Calculated properties

monoclinic Sr2Hg4In2BiSb (Cm, no. 8) by DFT-HSE06 (remark: doubtful: it includes the strain energy of another functional's geometry) => enthalpy of mixing ΔH_mix from the C2/m end members SrHg2InBi and SrHg2InSb 0.582 meV atom⁻¹